Computed values

Compound, Space group, Case, Theory, Remark, Result, lab value
NaLi4NBr2, R-3m, -, MACE-MPA-0 (machine-learned potential), -, bulk modulus B 36 GPa, -
BMg2Pd2Pt4(101) surface, I4/mmm, 9.3 Å thick layer, DFT (r2SCAN), -, surface formation energy 1.70 J m⁻², -
ZnBi2O6, P-31m, "(11-20) surface, 8.2 Å film", DFT (LDA), doubtful: it includes the strain energy of another functional's geometry, surface formation energy 1.08 J m⁻², -
inverse Heusler AlCoMn2, -, "Zr(Al) center, substitution level 1/8", DFT (PBEsol), doubtful, unit-cell parameter a 5.688 Å; avg. dopant–NN distance (8 neighbors) 2.507 Å; relative change in volume per atom 2.252 %, -
MgPd2Zr(110) surface, P4/mmm, 9.1 Å thick layer, DFT (PBEsol), -, WF 3.97 eV, -
wurtzite gallium(III) arsenide, -, "Ru(Ga) center, substitution level 1/24", hybrid DFT (HSE06), -, calculated maximum gap around the Fermi energy 0.864 eV; calculated occupied-unoccupied gap 0.000 eV, undoped GaAs (F-43m): band gap = 1.35 eV (direct)
CuLa3(100) surface, Pnma, 7.0 Å thick layer, DFT (r2SCAN), -, mean NN distance 2.913 Å; distance between the top and bottom atomic planes of the slab 6.277 Å; shortest interatomic distance d_min 2.820 Å, -
AuCu3(100) surface, I4/mmm, 7.4 Å thick layer, hybrid DFT (HSE06), doubtful: it includes the strain energy of another functional's geometry, surface formation energy 1.28 J m⁻², -
Co2YZn(11-20) surface, R3m, 8.0 Å thick layer, DFT (LDA), -, WF 4.26 eV, -
PtRu, R-3m, -, WC, -, density of states N(E) averaged over approximately EF ± 0.4 eV 1.331 states/eV per atom, -
Ga2GeTe4, I-4, -, PET-MAD-S 1.6 (machine-learned potential), -, Γ-point frequency of the computational cell's topmost phonon branch 204.1 cm⁻¹, -
IrLaSb(10-10) surface, P-62m, 19.4 Å thick layer, hybrid DFT (HSE06), -, density of states N(E) averaged over approximately EF ± 0.2 eV 0.338 states/eV per atom, -